compound, system, functional, remark, C_Q(¹⁷O) [MHz]
amorphous indium gallium oxide with an atomic In:Ga ratio of 1:5, "O atom (bonded to 3 Ga; 3.06 Å from the defect) at an O vacancy holding one H (charge +1; as H on metal; the missing O was bonded to 1 In and 2 Ga; nearest metals Ga at 2.0 Å, In at 2.1 Å, Ga at 3.0 Å, Ga at 3.1 Å and Ga at 3.6 Å)", HSE06 on r2SCAN geometries, such values missed their lab check; a learned potential made the glass, 4.78